First-principles data

With PBEsol, we obtain for rhombohedral InGa5BSb7 in R3m, #160 a volume of 27.8 Å³/atom.
Calculations on rhombohedral cesium niobium chloride (CsNbCl6) in R-3, #148 (P = 8 GPa) with optB88-vdW yield a volume of 22.5 Å³/atom.